Simulation summary

| crystal | space group | functional | remark | result |
|---|---|---|---|---|
| CsSnH | P2_1/m | TASK | - | hole mass (harmonic mean over directions) 1.535 m_e |
| MgCdNb2S7 | C2 | r²SCAN | - | hole mass (harmonic mean over directions) 1.432 m_e; highest zone-centre vibration of the computed cell 444.6 cm⁻¹ |
| Sr6As3ICl2 | C2/m | TM | - | hole mass (harmonic mean over directions) 0.638 m_e; energy of mixing from Sr2AsCl and Sr2AsI in the R-3m structure 16.44 meV/atom |
| Ga4NPSbAs | I-4 | r²SCAN | - | hole mass (harmonic mean over directions) 0.231 m_e |
| rock-salt LiCl | Fm-3m | GGA-PBEsol | doubtful | hole mass (harmonic mean over directions) 1.108 m_e |
| ordered CdSn0.5Si0.5P2 | I-42m | SG4 | doubtful: the gap is so narrow that the bands may be inverted | hole mass (harmonic mean over directions) 0.139 m_e |
| LaAlB2O6 | R-3 | TM | - | hole mass (harmonic mean over directions) 2.447 m_e |
| ordered BaW0.5Mo0.5O4 | I-4 | GGA-PBEsol | doubtful | hole mass (harmonic mean over directions) 2.991 m_e |
| P2Te5 | Fdd2 | r²SCAN | doubtful: it relaxed to a cell whose proportions differ from the given one's by over 8% | hole mass (harmonic mean over directions) 1.169 m_e |
| ordered MgS0.5Se0.25Te0.25 | C2/m | GGA-PBEsol | doubtful | hole mass (harmonic mean over directions) 0.337 m_e |
| ordered Hg0.25Zn0.75Te | Cm | r²SCAN+D3(BJ) | - | hole mass (harmonic mean over directions) 0.228 m_e |
| Pb2CdSe2Te | P-3m1 | r²SCAN-L | - | hole mass (harmonic mean over directions) 0.565 m_e |
| ScNbO4 | I41/a | HLE17 | - | hole mass (harmonic mean over directions) 2.050 m_e |
| CsTlSnF6 | P312 | vdW-DF3-opt2 | - | hole mass (harmonic mean over directions) 4.957 m_e |
| Mg3In2O6 | R3m | r²SCAN | doubtful | hole mass (harmonic mean over directions) 2.452 m_e |
| Na4Br3F | Pm-3m | LDA | - | hole mass (harmonic mean over directions) 1.236 m_e |
| BaAl2SiSe6 | P1 | SOGGA11 | - | hole mass (harmonic mean over directions) 1.091 m_e |
| ordered Ba0.5Ca0.5SeO3 | R-3 | r²SCAN | - | hole mass (harmonic mean over directions) 3.211 m_e |
| KLiSeO4 | F-43m | GGA-PBEsol | doubtful | hole mass (harmonic mean over directions) 2.276 m_e |
| ordered In0.5Al0.5BAs2 | Pmm2 | HLE17 | doubtful | hole mass (harmonic mean over directions) 0.169 m_e |
| Na2PdH6 | Fm-3m | r²SCAN+D3(BJ) | - | hole mass (harmonic mean over directions) 0.955 m_e |
| K2NaBr3 | Immm | TASK | - | hole mass (harmonic mean over directions) 2.084 m_e |
| CaZnHf2O6 | Imm2 | LDA | - | hole mass (harmonic mean over directions) 1.156 m_e |
| In3AlGa2P5Bi | Cm | r²SCAN | doubtful: the gap is so narrow that the bands may be inverted | hole mass (harmonic mean over directions) 0.092 m_e |